First-principles data

We ran DFT (r2SCAN) on HfB$_{2}$ in #191 (AlB$_{2}$-type phase, under pure shear stress on (0001) along [1-100]) (remark: past the first instability in r2SCAN) and found that its shortest Hf-B distance (among the unstrained crystal's neighbours, at the highest stress) is 2.34 Å, its longest Hf-B distance (among the unstrained crystal's neighbours, at the highest stress) is 2.96 Å, its shortest B-B distance (among the unstrained crystal's neighbours, at the highest stress) is 1.79 Å and its longest B-B distance (among the unstrained crystal's neighbours, at the highest stress) is 1.81 Å.